Relaxed structures from a DFT study of interstitial Ta in Al7BN8 (Cm)

They can include metastable forms and reference structures, such as a clean host or a free molecule. Learned potentials proposed many of the starting structures, and made any amorphous part.

A periodic cell (Al42B6N48Ta, charge +3), relaxed in r2SCAN with forces of up to 0.36 eV/Å left:
97
Lattice="9.7657 0 0.0055 4.8829 -9.1373 0.0027 -0.0177 0 -10.5579" pbc="T T T"
Al 5.034 -6.11 -10.54
N 12.934 -6.104 -10.539
N 8.028 -3.064 -10.536
Al 2.494 -1.523 -9.777
Al 7.409 -1.496 -9.792
Al 7.401 -7.688 -9.663
Al 12.286 -7.581 -9.663
Al 2.517 -4.613 -9.696
Al 7.383 -4.608 -9.728
N 10.415 -4.618 -9.673
N 5.522 -1.557 -9.69
N 10.423 -1.509 -9.734
N 5.518 -7.655 -9.631
N 10.405 -7.639 -9.624
N 5.504 -4.534 -9.635
Al 4.747 -1.507 -8.05
Al 10.048 -1.419 -7.961
N 8.142 -1.318 -8.042
Al 9.875 -7.684 -7.866
Al 4.961 -7.572 -7.875
N 7.994 -4.695 -7.942
Al 9.908 -4.679 -7.919
Al 4.897 -4.595 -7.889
N 2.914 -1.446 -7.858
N 7.974 -7.832 -7.79
N 12.806 -7.438 -7.795
N 2.988 -4.688 -7.812
N 5.747 -9.079 -7.009
B 7.33 -9.102 -7.006
Al 12.361 -9.057 -6.986
Al 7.395 -6.193 -6.996
N 10.611 -6.166 -7.005
N 5.556 -6.058 -7.009
B 12.24 -6.121 -6.997
Al 2.415 -3.08 -7.005
N 10.222 -3.047 -6.99
N 5.517 -2.926 -6.963
Ta 7.722 -2.902 -6.943
N 5.58 -0.221 -6.94
B 6.02 -1.62 -6.206
N 12.78 -6.106 -5.413
N 2.977 -0.009 -5.412
Al 5.072 -9.123 -5.252
N 12.971 -9.127 -5.26
Al 4.904 -6.123 -5.287
N 8.033 -6.105 -5.268
Al 9.907 -6.113 -5.256
N 3.012 -3.076 -5.259
Al 9.685 -9.06 -5.241
Al 4.821 -3.192 -5.18
Al 9.945 -3.083 -5.12
N 8.066 -3.097 -5.022
N 5.571 -1.547 -4.611
N 10.42 -7.659 -4.373
N 5.532 -7.583 -4.36
Al 7.388 -7.583 -4.351
Al 12.309 -7.644 -4.365
N 5.521 -4.627 -4.352
Al 2.499 -1.539 -4.354
Al 7.408 -4.692 -4.252
Al 2.507 -4.614 -4.336
N 10.433 -4.628 -4.316
Al 7.501 -1.453 -4.303
N 10.422 -1.518 -4.332
Al 4.996 -7.63 -2.584
Al 9.872 -7.609 -2.59
Al 4.988 -4.599 -2.561
N 3.116 -1.649 -2.575
Al 5.005 -1.548 -2.612
Al 9.887 -1.511 -2.554
N 12.848 -7.746 -2.545
N 7.967 -7.501 -2.542
N 7.964 -4.751 -2.465
Al 9.877 -4.626 -2.545
N 3.083 -4.466 -2.526
N 7.961 -1.379 -2.493
N 5.598 -3.054 -1.778
N 10.633 -3.069 -1.761
N 5.749 -0.021 -1.808
N 5.601 -9.135 -1.735
B 12.282 -9.122 -1.748
N 5.748 -6.109 -1.729
B 7.386 -6.124 -1.706
N 10.476 -6.133 -1.702
Al 12.312 -6.122 -1.701
B 2.499 -3.105 -1.745
Al 7.436 -3.067 -1.72
Al 2.554 -0.003 -1.74
N 12.781 -9.099 -0.189
N 3.034 -3.075 -0.178
N 7.901 -6.149 -0.143
Al 4.924 -3.066 -0.06
Al 4.919 -9.124 -0.04
Al 9.8 -6.132 -0.003
Al 9.926 -3.075 -0.007
N 3.193 -0.019 -0.014
Al 5.056 -0.005 -0.049

A periodic cell (Al42B6N48Ta, charge +1, atomic moments summing to 1.3 μB), relaxed in r2SCAN with forces of up to 0.42 eV/Å left:
97
Lattice="9.7657 0 0.0055 4.8829 -9.1373 0.0027 -0.0177 0 -10.5579" pbc="T T T"
Al 9.751 -0.024 -10.55
Al 5.004 -6.131 -10.522
Al 9.746 -6.134 -10.548
N 12.903 -6.108 -10.525
Al 4.887 -3.08 -10.535
N 8.01 -3.058 -10.5
Al 9.896 -3.066 -10.535
N 3.145 -0.026 -10.539
Al 5.003 -0.003 -10.538
Al 7.349 -1.469 -9.828
Al 2.464 -4.619 -9.685
Al 7.376 -4.624 -9.692
N 10.375 -4.62 -9.671
Al 2.534 -1.533 -9.689
N 10.454 -1.53 -9.697
N 5.475 -7.676 -9.603
Al 7.36 -7.708 -9.631
N 10.378 -7.612 -9.612
Al 12.259 -7.586 -9.634
N 5.485 -4.58 -9.596
N 5.489 -1.559 -9.618
N 8.265 -0.833 -8.245
N 8.049 -4.916 -7.96
Al 4.755 -4.7 -7.886
Al 9.92 -4.645 -7.886
Al 10.091 -1.451 -7.908
N 7.934 -7.895 -7.789
Al 9.831 -7.665 -7.848
Al 4.919 -7.636 -7.838
N 12.782 -7.348 -7.762
N 2.901 -4.71 -7.812
Al 4.885 -1.535 -7.847
N 2.962 -1.436 -7.797
B 7.793 -1.948 -7.635
N 5.755 -9.106 -6.959
Al 7.375 -6.354 -6.976
N 5.541 -6.104 -6.979
N 10.576 -6.142 -6.977
B 12.184 -6.088 -6.996
Al 2.477 -3.076 -6.951
N 5.241 -3.149 -6.951
N 10.344 -3.058 -6.978
B 2.471 -0.034 -6.981
N 5.547 -0.043 -6.986
Al 12.243 -8.921 -6.944
Ta 7.185 -3.581 -6.727
N 12.747 -6.094 -5.375
N 3.002 -0.037 -5.375
Al 4.888 -0.037 -5.256
Al 4.872 -6.114 -5.249
N 7.985 -6.114 -5.24
Al 9.881 -6.125 -5.235
N 2.996 -3.073 -5.184
Al 9.83 -3.067 -5.174
Al 0.124 -0.011 -5.235
N 8.008 -0.017 -5.248
Al 4.82 -3.078 -5.124
N 7.959 -3.136 -4.936
N 10.38 -7.671 -4.349
N 5.503 -7.605 -4.342
Al 7.379 -7.638 -4.336
Al 12.26 -7.645 -4.345
Al 2.461 -4.594 -4.312
N 5.49 -4.616 -4.317
N 10.372 -4.608 -4.309
Al 2.468 -1.55 -4.315
N 5.483 -1.543 -4.337
Al 7.371 -1.482 -4.274
N 10.376 -1.532 -4.315
Al 7.37 -4.731 -4.143
Al 4.96 -7.644 -2.566
Al 9.841 -7.634 -2.57
N 12.812 -7.743 -2.537
N 7.93 -7.528 -2.514
Al 4.944 -4.59 -2.526
Al 9.854 -4.622 -2.53
N 3.041 -4.469 -2.494
N 3.046 -1.681 -2.496
Al 4.959 -1.554 -2.544
Al 9.836 -1.52 -2.544
N 7.922 -1.388 -2.468
N 7.938 -4.775 -2.391
B 12.24 -9.123 -1.727
N 5.711 -6.122 -1.711
B 7.356 -6.144 -1.663
N 10.44 -6.138 -1.694
Al 12.276 -6.126 -1.687
B 2.47 -3.071 -1.714
N 5.562 -3.072 -1.693
Al 7.4 -3.07 -1.684
N 10.593 -3.069 -1.731
N 0.673 -0.009 -1.706
Al 2.509 -0.027 -1.695
N 5.707 -0.016 -1.734
N 12.75 -9.086 -0.219
N 7.861 -6.173 -0.124
N 3.019 -3.084 -0.126

A periodic cell (Al42B6N48Ta, charge -1), relaxed in r2SCAN with forces of up to 0.49 eV/Å left:
97
Lattice="9.7657 0 0.0055 4.8829 -9.1373 0.0027 -0.0177 0 -10.5579" pbc="T T T"
Al 7.374 -4.62 -9.845
Al 7.372 -1.471 -9.844
Al 7.352 -7.687 -9.656
N 5.471 -7.65 -9.659
N 10.355 -7.577 -9.655
Al 12.236 -7.541 -9.655
Al 2.474 -4.58 -9.73
N 5.491 -4.562 -9.704
N 10.382 -4.59 -9.738
Al 2.473 -1.511 -9.729
N 5.489 -1.527 -9.702
N 10.381 -1.5 -9.738
N 8.046 -4.79 -8.071
N 8.045 -1.302 -8.07
Al 4.835 -4.634 -7.959
Al 4.835 -1.456 -7.957
Al 4.935 -7.596 -7.888
Al 9.817 -7.632 -7.886
N 2.96 -4.707 -7.873
Al 9.93 -4.626 -7.948
Al 9.93 -1.464 -7.947
N 2.961 -1.384 -7.871
N 7.907 -7.81 -7.818
N 12.79 -7.419 -7.815
N 5.354 -3.045 -7.154
Ta 7.386 -3.046 -7.239
N 10.4 -3.045 -7.084
N 5.707 -9.105 -7.043
B 7.327 -9.132 -7.038
Al 12.271 -9.052 -7.005
Al 7.388 -6.177 -7.008
N 5.539 -6.071 -7.045
N 10.59 -6.122 -7.041
B 12.21 -6.097 -7.034
Al 2.511 -3.047 -7.019
N 5.54 -0.018 -7.043
N 12.758 -6.071 -5.452
N 2.993 -0.019 -5.457
B 7.741 -3.044 -5.358
Al 5.003 -9.133 -5.295
Al 9.759 -9.133 -5.314
N 12.893 -9.075 -5.266
N 8.011 -6.151 -5.269
Al 4.877 -6.094 -5.318
Al 9.887 -6.093 -5.293
N 3.146 -3.044 -5.289
Al 5.093 -3.044 -5.287
Al 9.787 -3.044 -5.277
N 5.502 -7.589 -4.403
Al 7.377 -7.647 -4.394
N 10.383 -7.636 -4.4
Al 12.258 -7.58 -4.392
N 5.459 -4.632 -4.355
N 10.425 -4.577 -4.415
Al 2.519 -4.531 -4.406
Al 2.518 -1.558 -4.407
N 5.459 -1.456 -4.355
N 10.424 -1.511 -4.415
Al 7.334 -4.766 -4.215
Al 7.336 -1.325 -4.215
N 8.106 -3.046 -3.935
Al 9.776 -4.584 -2.66
Al 9.776 -1.506 -2.66
Al 4.94 -7.627 -2.626
N 7.918 -7.584 -2.569
Al 9.823 -7.599 -2.623
N 12.799 -7.646 -2.567
Al 4.944 -4.573 -2.585
Al 4.942 -1.516 -2.586
N 3.033 -4.419 -2.548
N 3.031 -1.673 -2.549
N 7.886 -4.944 -2.412
N 7.887 -1.147 -2.411
Al 7.436 -3.045 -1.961
N 10.559 -9.089 -1.75
N 5.679 -6.137 -1.754
N 10.419 -6.084 -1.769
B 2.448 -3.047 -1.801
N 5.574 -3.044 -1.785
N 10.56 -3.044 -1.813
N 0.652 -0.004 -1.773
B 12.23 -9.04 -1.707
B 7.349 -6.188 -1.71
Al 12.251 -6.052 -1.741
Al 2.484 -0.04 -1.747
N 12.746 -9.026 -0.16
N 7.864 -6.204 -0.163
N 3.008 -3.046 -0.174
Al 4.875 -9.124 -0.063
Al 9.759 -6.104 -0.061
Al 4.917 -3.045 -0.067
N 8.001 -3.045 -0.093
Al 9.88 -3.045 -0.065
Al 9.876 -9.108 -0.023
Al 4.995 -6.119 -0.026
N 12.895 -6.075 -0.012
N 3.128 -0.015 -0.017

A periodic cell (Al42B6N48Ta, charge -3, atomic moments summing to 1 μB), relaxed in r2SCAN with forces of up to 0.34 eV/Å left:
97
Lattice="9.7657 0 0.0055 4.8829 -9.1373 0.0027 -0.0177 0 -10.5579" pbc="T T T"
N 3.155 -0.008 -10.553
N 12.921 -6.086 -10.547
N 8.031 -3.048 -10.537
N 10.487 -4.582 -9.753
N 5.493 -4.58 -9.673
Al 7.391 -4.577 -9.658
Al 2.569 -4.505 -9.684
Al 2.568 -1.589 -9.682
N 5.489 -1.511 -9.675
Al 7.387 -1.516 -9.671
N 10.487 -1.511 -9.749
N 5.497 -7.661 -9.639
Al 7.387 -7.667 -9.636
N 10.382 -7.568 -9.638
Al 12.272 -7.566 -9.632
N 8.3 -4.863 -8.076
N 8.295 -1.215 -8.104
Al 4.926 -7.624 -7.86
Al 9.815 -7.608 -7.858
Al 4.793 -4.685 -7.94
Al 10.155 -4.674 -7.931
Al 4.791 -1.401 -7.942
Al 10.141 -1.421 -7.924
N 7.918 -7.722 -7.79
N 12.796 -7.51 -7.783
N 2.901 -4.909 -7.813
N 2.9 -1.182 -7.811
Al 2.7 -3.046 -7.1
N 4.662 -3.041 -7.131
B 6.103 -3.042 -7.09
N 10.419 -9.133 -7.027
N 5.756 -9.038 -6.97
B 7.344 -9.036 -7.025
N 10.638 -6.19 -6.967
B 12.229 -6.196 -7.016
N 5.535 -6.096 -7.031
Al 7.395 -6.059 -7.017
N 10.481 -3.052 -7.026
Ta 8.01 -3.039 -7.016
Al 7.4 -0.047 -7.011
N 7.926 -9.097 -5.38
N 12.805 -6.13 -5.384
Al 5.01 -9.128 -5.269
Al 4.913 -6.092 -5.296
N 8.018 -6.087 -5.256
Al 9.895 -6.101 -5.265
Al 4.917 -0.002 -5.295
N 12.901 -9.133 -5.247
N 3.027 -3.045 -5.199
Al 4.939 -3.045 -5.248
Al 9.985 -3.036 -5.17
N 8.186 -3.061 -4.786
N 5.525 -7.58 -4.364
Al 7.403 -7.586 -4.37
N 10.405 -7.647 -4.361
Al 12.282 -7.639 -4.367
Al 2.542 -4.59 -4.38
N 5.496 -4.588 -4.358
Al 2.544 -1.5 -4.378
N 5.499 -1.504 -4.357
Al 7.391 -4.607 -4.319
N 10.469 -4.626 -4.341
Al 7.399 -1.498 -4.341
N 10.472 -1.457 -4.335
Al 4.974 -7.621 -2.598
Al 9.858 -7.607 -2.595
Al 4.982 -4.563 -2.579
Al 9.845 -4.597 -2.606
N 3.08 -4.467 -2.556
N 3.079 -1.629 -2.554
Al 4.983 -1.53 -2.58
Al 9.844 -1.491 -2.604
N 12.831 -7.718 -2.534
N 7.948 -7.509 -2.534
N 7.93 -4.764 -2.469
N 7.929 -1.332 -2.477
B 2.508 -3.045 -1.805
N 10.591 -3.044 -1.808
N 5.565 -9.123 -1.728
N 10.606 -9.123 -1.749
B 12.262 -9.129 -1.712
N 5.725 -6.105 -1.75
B 7.378 -6.106 -1.708
N 10.448 -6.103 -1.728
Al 12.29 -6.084 -1.707
N 5.592 -3.046 -1.731
Al 7.43 -3.047 -1.723
Al 2.523 -0.01 -1.712
N 3.044 -3.047 -0.33
N 12.759 -9.1 -0.167
N 7.878 -6.13 -0.16
Al 9.918 -9.105 -0.007
Al 5.034 -6.124 -0.007
Al 9.783 -6.074 -0.009
Al 4.904 -3.046 -0.007
Al 9.946 -3.045 -0.021
Al 0.015 -0.02 -0.012

A periodic cell (Al42B6N48Ta, charge -2, atomic moments summing to 0.5 μB), relaxed in r2SCAN with forces of up to 0.48 eV/Å left:
97
Lattice="9.7657 0 0.0055 4.8829 -9.1373 0.0027 -0.0177 0 -10.5579" pbc="T T T"
Al 7.362 -4.534 -9.786
Al 7.361 -1.556 -9.786
N 5.461 -7.661 -9.662
Al 7.344 -7.669 -9.661
N 10.344 -7.565 -9.659
Al 12.228 -7.559 -9.658
Al 2.483 -4.585 -9.728
N 5.46 -4.57 -9.715
N 10.394 -4.585 -9.74
Al 2.483 -1.506 -9.727
N 5.459 -1.519 -9.714
N 10.394 -1.504 -9.739
N 8.084 -4.83 -8.054
N 8.083 -1.26 -8.054
Al 4.843 -4.628 -7.962
Al 4.842 -1.462 -7.961
Al 4.934 -7.598 -7.891
Al 9.816 -7.63 -7.888
N 2.968 -4.711 -7.869
Al 9.945 -4.629 -7.949
Al 9.946 -1.461 -7.948
N 2.968 -1.379 -7.867
N 7.908 -7.813 -7.82
N 12.791 -7.415 -7.816
Ta 7.396 -3.044 -7.256
N 5.344 -3.045 -7.146
N 10.429 -3.045 -7.099
N 5.718 -9.1 -7.041
B 7.333 -9.13 -7.039
Al 12.278 -9.045 -7
Al 7.396 -6.182 -7.003
N 5.544 -6.073 -7.045
N 10.6 -6.126 -7.039
B 12.216 -6.098 -7.035
Al 2.533 -3.046 -7.018
N 5.543 -0.016 -7.045
N 2.996 -0.02 -5.454
N 12.762 -6.071 -5.449
Al 5.003 -9.136 -5.296
Al 9.761 -9.13 -5.314
N 12.897 -9.058 -5.264
N 8.015 -6.168 -5.266
Al 4.878 -6.097 -5.317
Al 9.886 -6.09 -5.294
N 3.154 -3.045 -5.283
Al 5.118 -3.045 -5.283
B 7.764 -3.045 -5.336
Al 9.793 -3.045 -5.303
N 5.5 -7.594 -4.4
Al 7.375 -7.65 -4.385
N 10.383 -7.632 -4.398
Al 12.257 -7.578 -4.383
N 5.451 -4.64 -4.352
N 10.43 -4.576 -4.42
Al 2.523 -4.529 -4.404
Al 2.522 -1.561 -4.404
N 10.429 -1.513 -4.419
N 5.451 -1.449 -4.353
Al 7.335 -4.758 -4.243
Al 7.335 -1.333 -4.244
N 8.124 -3.046 -3.88
Al 9.749 -4.569 -2.673
Al 9.748 -1.521 -2.672
Al 4.93 -7.635 -2.622
N 7.911 -7.597 -2.562
Al 9.813 -7.593 -2.62
N 12.792 -7.633 -2.56
Al 4.95 -4.579 -2.582
Al 4.949 -1.51 -2.583
N 3.038 -4.421 -2.546
N 3.036 -1.672 -2.546
N 7.867 -4.969 -2.433
N 7.867 -1.123 -2.433
Al 7.44 -3.045 -1.987
N 5.667 -6.147 -1.752
N 10.403 -6.072 -1.77
B 2.449 -3.046 -1.804
N 5.573 -3.044 -1.788
N 10.579 -3.045 -1.827
N 0.637 -0.017 -1.774
N 10.549 -9.079 -1.749
B 12.218 -9.047 -1.701
B 7.335 -6.181 -1.702
Al 12.237 -6.045 -1.738
Al 2.471 -0.047 -1.744
N 3.006 -3.046 -0.177
N 8.041 -3.045 -0.171
N 12.723 -9.061 -0.145
N 7.84 -6.168 -0.148
Al 9.735 -6.084 -0.059
Al 4.91 -3.045 -0.07
Al 9.899 -3.045 -0.084
Al 9.735 -0.006 -0.058
Al 9.872 -9.1 -0.024
Al 4.989 -6.127 -0.027
N 12.886 -6.088 -0.012
N 3.12 -0.003 -0.017

A periodic cell (Al42B6N48Ta, charge +2, atomic moments summing to 0.7 μB), relaxed in r2SCAN with forces of up to 0.21 eV/Å left:
97
Lattice="9.7657 0 0.0055 4.8829 -9.1373 0.0027 -0.0177 0 -10.5579" pbc="T T T"
Al 5.033 -6.113 -10.535
N 12.933 -6.108 -10.534
N 8.024 -3.058 -10.534
Al 2.499 -1.521 -9.775
Al 7.41 -1.485 -9.76
Al 7.401 -7.685 -9.657
Al 12.289 -7.591 -9.654
Al 2.524 -4.613 -9.691
Al 7.384 -4.608 -9.726
N 10.423 -4.617 -9.677
N 5.515 -1.555 -9.694
N 10.438 -1.514 -9.743
N 5.516 -7.66 -9.626
N 10.406 -7.639 -9.625
N 5.502 -4.537 -9.636
N 8.176 -1.247 -8.075
N 8.007 -4.72 -7.959
Al 4.747 -1.519 -8.047
Al 10.029 -1.411 -7.967
Al 9.876 -7.691 -7.862
Al 4.95 -7.581 -7.868
Al 9.911 -4.681 -7.92
Al 4.907 -4.576 -7.874
N 2.909 -1.436 -7.859
N 7.974 -7.833 -7.789
N 12.798 -7.434 -7.786
N 2.988 -4.685 -7.81
N 5.757 -9.078 -7.006
B 7.333 -9.108 -7.008
Al 12.359 -9.083 -6.99
Al 7.397 -6.191 -7
N 10.615 -6.168 -7.003
N 5.555 -6.062 -7.011
B 12.243 -6.12 -6.995
Al 2.415 -3.074 -6.998
N 10.236 -3.046 -6.993
N 5.441 -2.931 -6.962
Ta 7.75 -2.919 -6.961
N 5.575 -0.222 -6.949
B 6.049 -1.656 -6.236
N 12.784 -6.101 -5.411
N 2.986 -0.008 -5.41
Al 5.068 -9.127 -5.254
N 12.969 -9.117 -5.255
Al 4.907 -6.124 -5.288
N 8.029 -6.099 -5.267
Al 9.903 -6.11 -5.258
Al 9.696 -9.075 -5.25
Al 4.821 -3.194 -5.191
N 3.006 -3.075 -5.247
Al 9.919 -3.083 -5.116
N 8.082 -3.091 -4.95
N 5.56 -1.552 -4.603
N 10.416 -7.661 -4.377
N 5.534 -7.585 -4.359
Al 7.39 -7.582 -4.357
Al 12.308 -7.642 -4.37
Al 2.501 -1.537 -4.353
Al 7.406 -4.665 -4.257
Al 2.507 -4.613 -4.333
N 5.512 -4.63 -4.348
N 10.44 -4.634 -4.315
Al 7.492 -1.468 -4.324
N 10.432 -1.513 -4.332
Al 4.993 -7.629 -2.585
Al 9.871 -7.609 -2.593
Al 4.988 -4.601 -2.561
Al 9.87 -4.627 -2.551
N 3.117 -1.646 -2.571
Al 5.01 -1.549 -2.627
Al 9.879 -1.508 -2.563
N 12.845 -7.737 -2.548
N 7.966 -7.504 -2.544
N 7.958 -4.759 -2.458
N 3.082 -4.465 -2.519
N 7.954 -1.365 -2.497
B 12.282 -9.125 -1.752
N 5.6 -3.055 -1.781
N 10.63 -3.069 -1.764
N 5.746 -0.019 -1.812
N 5.597 -9.134 -1.733
N 5.746 -6.111 -1.726
B 7.389 -6.124 -1.705
N 10.474 -6.132 -1.701
Al 12.31 -6.121 -1.697
B 2.497 -3.106 -1.739
Al 7.44 -3.059 -1.725
Al 2.552 -0.004 -1.739
N 12.777 -9.098 -0.198
N 3.041 -3.076 -0.177
N 7.901 -6.151 -0.145
Al 4.931 -3.065 -0.061
Al 5.058 -0.005 -0.051
Al 4.912 -9.132 -0.035
Al 9.799 -6.131 0.002
Al 9.925 -3.073 -0.007
N 3.194 -0.015 -0.014

A periodic cell (Al42B6N48Ta, charge +5), relaxed in r2SCAN with forces of up to 0.49 eV/Å left:
97
Lattice="9.7657 0 0.0055 4.8829 -9.1373 0.0027 -0.0177 0 -10.5579" pbc="T T T"
Al 9.717 -6.052 -10.55
N 7.987 -3.032 -10.396
Al 7.159 -1.397 -9.857
Al 2.683 -4.614 -9.794
Al 2.714 -1.499 -9.804
N 5.33 -4.56 -9.675
Al 7.159 -4.621 -9.745
N 5.338 -1.532 -9.691
N 5.451 -7.688 -9.61
Al 7.329 -7.642 -9.628
Al 12.217 -7.578 -9.645
N 10.339 -7.549 -9.613
N 10.428 -4.541 -9.614
N 10.463 -1.559 -9.616
Ta 8.897 -2.924 -8.566
N 7.948 -1.391 -8.089
N 2.968 -4.551 -7.958
N 3.021 -1.583 -7.977
Al 9.81 -7.677 -7.851
Al 4.912 -7.558 -7.852
Al 4.85 -4.603 -7.88
Al 4.914 -1.537 -7.875
Al 10.866 -4.776 -7.836
N 7.727 -4.346 -7.779
Al 1.179 -1.273 -7.837
N 7.914 -7.657 -7.728
N 12.783 -7.521 -7.739
N 10.459 -3.019 -7.115
N 5.503 -6.051 -7.002
Al 7.344 -6.032 -6.951
Al 2.681 -3.053 -6.966
N 5.587 -3.09 -6.963
N 5.512 -0.058 -7.011
Al 7.352 -0.027 -6.988
N 5.814 -8.916 -6.897
N 10.664 -6.285 -6.904
B 7.289 -8.618 -6.7
B 12.167 -6.552 -6.733
B 7.032 -3.37 -6.727
N 7.874 -9.039 -5.377
N 12.75 -6.188 -5.383
N 7.782 -3.097 -5.442
Al 9.776 -9.132 -5.262
Al 4.884 -6.112 -5.257
Al 9.726 -3.061 -5.335
N 7.982 -0.047 -5.277
Al 4.954 -9.119 -5.222
N 7.976 -6.071 -5.244
Al 9.835 -6.125 -5.216
N 3.097 -3.051 -5.241
Al 4.947 -3.051 -5.168
Al 2.46 -4.58 -4.397
N 5.475 -4.608 -4.351
N 10.35 -4.549 -4.43
N 10.345 -1.56 -4.439
Al 2.459 -1.524 -4.396
N 5.474 -1.498 -4.362
Al 7.335 -1.513 -4.357
Al 12.234 -7.715 -4.315
N 5.483 -7.596 -4.331
N 10.365 -7.646 -4.333
Al 7.351 -7.531 -4.286
Al 7.339 -4.628 -4.297
Al 4.937 -7.646 -2.567
Al 9.823 -7.587 -2.565
Al 4.963 -4.58 -2.58
Al 9.817 -4.601 -2.636
N 3.047 -4.456 -2.587
N 3.051 -1.641 -2.584
Al 4.974 -1.516 -2.586
Al 9.809 -1.501 -2.646
N 12.79 -7.762 -2.524
N 7.911 -7.461 -2.49
N 7.916 -4.699 -2.487
N 7.915 -1.425 -2.53
B 2.499 -3.052 -1.961
N 10.626 -3.047 -1.943
Al 7.362 -9.127 -1.741
N 10.583 -9.115 -1.741
B 12.205 -9.08 -1.742
N 5.704 -6.112 -1.736
B 7.319 -6.118 -1.725
N 10.409 -6.063 -1.702
Al 12.245 -6.108 -1.747
Al 7.421 -3.051 -1.7
N 5.57 -3.05 -1.729
N 0.645 -0.036 -1.718
N 2.902 -3.058 -0.281
N 12.727 -9.091 -0.184
Al 10.588 -3.057 -0.17
N 7.833 -6.092 -0.086
Al 4.849 -3.053 -0.083
N 8.008 -9.072 -0.016
Al 9.856 -9.05 -0.025
Al 4.986 -6.174 -0.021
N 12.901 -6.152 -0.027
Al 9.744 -0.039 -0.004

A periodic cell (Al42B6N48Ta, charge +4, atomic moments summing to 0.6 μB), relaxed in r2SCAN with forces of up to 0.18 eV/Å left:
97
Lattice="9.7657 0 0.0055 4.8829 -9.1373 0.0027 -0.0177 0 -10.5579" pbc="T T T"
Al 5.038 -6.111 -10.543
N 12.941 -6.099 -10.542
N 8.032 -3.066 -10.53
Al 7.387 -4.614 -9.754
Al 2.485 -1.523 -9.779
Al 7.409 -1.496 -9.799
Al 7.403 -7.693 -9.67
Al 12.289 -7.574 -9.671
Al 2.52 -4.609 -9.708
N 10.42 -4.621 -9.678
N 5.527 -1.556 -9.7
N 10.411 -1.508 -9.725
N 5.524 -7.654 -9.631
N 10.409 -7.64 -9.622
N 5.512 -4.531 -9.63
Al 4.747 -1.499 -8.077
Al 10.038 -1.42 -7.956
N 8.104 -1.344 -8.013
Al 9.873 -7.676 -7.872
Al 4.972 -7.569 -7.88
N 8.015 -4.706 -7.945
Al 9.955 -4.694 -7.926
Al 4.883 -4.614 -7.902
N 2.918 -1.447 -7.856
N 7.979 -7.84 -7.79
N 12.816 -7.428 -7.803
N 2.984 -4.68 -7.811
N 5.742 -9.082 -7.01
B 7.331 -9.108 -7.006
Al 12.38 -9.024 -6.995
Al 7.398 -6.218 -6.985
N 10.617 -6.175 -7
N 5.564 -6.051 -7.009
B 12.245 -6.12 -6.988
Al 2.413 -3.074 -7.004
N 10.205 -3.055 -6.996
Ta 7.741 -2.979 -6.99
N 5.566 -2.888 -6.94
N 5.591 -0.237 -6.924
B 5.901 -1.575 -6.175
N 12.779 -6.105 -5.416
N 2.971 -0.008 -5.412
Al 5.066 -9.124 -5.254
Al 4.903 -6.125 -5.285
N 8.034 -6.105 -5.267
Al 9.907 -6.107 -5.25
N 3.016 -3.073 -5.262
N 8.07 -0.004 -5.272
Al 9.67 -9.027 -5.222
Al 4.82 -3.209 -5.16
N 8.031 -3.086 -5.063
Al 9.933 -3.078 -5.124
N 5.586 -1.542 -4.642
N 5.521 -7.587 -4.362
N 10.425 -7.646 -4.366
Al 12.311 -7.643 -4.361
Al 2.491 -1.54 -4.354
Al 7.377 -7.581 -4.345
Al 2.501 -4.611 -4.335
N 5.526 -4.636 -4.347
N 10.423 -4.617 -4.319
N 10.408 -1.52 -4.334
Al 7.528 -1.444 -4.271
Al 7.408 -4.697 -4.246
Al 4.996 -7.632 -2.581
Al 9.871 -7.603 -2.584
Al 4.987 -4.604 -2.557
N 3.116 -1.645 -2.581
Al 4.996 -1.544 -2.587
N 12.848 -7.752 -2.543
N 7.966 -7.498 -2.542
N 7.968 -4.745 -2.465
Al 9.879 -4.624 -2.542
N 3.082 -4.465 -2.53
Al 9.896 -1.513 -2.545
N 7.967 -1.384 -2.479
N 5.599 -3.055 -1.78
N 10.637 -3.069 -1.758
N 5.753 -0.018 -1.81
N 5.604 -9.135 -1.733
B 12.283 -9.115 -1.742
N 5.752 -6.109 -1.729
B 7.386 -6.127 -1.71
N 10.48 -6.13 -1.702
Al 12.314 -6.121 -1.704
B 2.498 -3.108 -1.746
Al 7.437 -3.07 -1.714
Al 2.554 0.001 -1.74
N 12.783 -9.096 -0.183
N 3.035 -3.072 -0.18
N 7.907 -6.154 -0.144
Al 4.924 -3.067 -0.063
Al 5.057 -0.002 -0.052
Al 4.92 -9.121 -0.041
Al 9.804 -6.135 -0.007
Al 9.93 -3.074 -0.008
N 3.195 -0.024 -0.015
